DFT results

At the DFT-HSE06 level, L12 NbZn$_{3}$ (geometry optimized at the r²SCAN level) shows a Fermi velocity averaged over the Fermi surface of 7.41 ×10⁵ m/s.
At the DFT-r2SCAN level, TiCuSi (Pnma) (relaxed using the r2SCAN functional, b the shortest axis and c the longest) shows a Fermi velocity averaged over the Fermi surface of 2.65 ×10⁵ m/s.
According to DFT-r2SCAN, Zr$_{3}$NiO (Cmcm) (geometry optimized at the r²SCAN level, axis convention a < c < b) has a Fermi velocity averaged over the Fermi surface of 3.51 ×10⁵ m/s.
At the DFT-HSE06 level, NbNiB$_{2}$ (Pnma) (relaxed using the r2SCAN functional, b the shortest axis and c the longest) shows a Fermi velocity averaged over the Fermi surface of 4.94 ×10⁵ m/s.